{"compound": "wurtzite GaN with Sr on 8.33% of the cation sites and Sn on 8.33% of the cation sites", "system": "stress-free, one quasi-random Ga40Sr4Sn4N48 cell", "method": "LDA", "remark": "not checked against measurements", "electromechanical coupling kt² [%]": 1.9}
{"compound": "wurtzite AlN with Mg and Hf substituting for 25% and 25% of all cations, respectively, and occupying entire [0001] cation columns", "system": "Al24Mg12Hf12N48 cell at its equilibrium lattice parameters", "method": "PBEsol", "remark": "the same calculation in r2SCAN+rVV10 missed its lab check", "electromechanical coupling kt² [%]": 26.5}
{"compound": "wurtzite ZnS with 8.33% Cd on the cation sublattice", "system": "fully relaxed, single Zn44Cd4S48 SQS", "method": "r2SCAN", "remark": "not checked against measurements", "electromechanical coupling kt² [%]": 0.3}
{"compound": "wurtzite ZnO with Cd on 8.33% of the cation sites", "system": "(0001) film at -2% biaxial strain, one quasi-random Zn44Cd4O48 cell", "method": "r²SCAN+rVV10", "remark": "not checked against measurements", "electromechanical coupling kt² [%]": 5.7}
{"compound": "Si-substituted wurtzite Zn0.67Mg0.33O (cation-site fraction 2.08%) with compensating cation vacancies (cation-site fraction 2.08%)", "system": "fully relaxed, single Zn30Mg16SiO48 SQS", "method": "r²SCAN+rVV10", "remark": "not checked against measurements", "electromechanical coupling kt² [%]": 13.7}